First-principles data

K2PtS2(011) grown on Te(10-10) was studied in r²SCAN+rVV10, where its W_sep equals 0.433 J m⁻², its shortest distance across the interface equals 3.03 Å and its potential step due to the interface dipole equals -1.51 eV.